First-principles data

- Cu at the bcc Mo Σ9 (221)[1-10] symmetric tilt GB, replacing Mo at the most compressed boundary site, coverage of one solute atom per 0.89 nm²: r2SCAN (remark: this method missed its lab check) segregation energy from a substitutional site in bulk Mo (negative if bound) -1.52 eV